Simulation summary

* Mg_3 cluster supported on bare rutile TiO2(110), minimum-energy configuration found, non-reacted with the surface: rev-vdW-DF2 (remark: the same calculation in r2SCAN+rVV10 missed its lab check; depends on the slab's thickness) energy released per atom when isolated adatoms aggregate into the cluster (positive if exothermic) -0.12 eV, single-atom removal energy, referenced to an isolated adatom on the surface -0.47 eV, energy per metal atom referenced to the bulk phase of the metal -0.68 eV, energy released per atom on forming the adsorbed cluster from free gas-phase atoms (positive if exothermic) 2.05 eV
* 3-atom Ru nanocluster on the Si(100)-(2×1) surface whose dimer atoms are each terminated by one H, minimum-energy geometry found, adsorbate–surface reaction allowed: rev-vdW-DF2 (remark: the same calculation in r2SCAN+rVV10 missed its lab check; an atom lies within the surface; the lowest form lies wholly beneath the top layer; it reacts with the surface, and a lower structure may well be missing) energy released per atom when isolated adatoms aggregate into the cluster (positive if exothermic) 0.62 eV